First-principles data

monoclinic SnThTl2Te4 [P2/m, monoclinic]; HSE06; computed Eg: 1.1 eV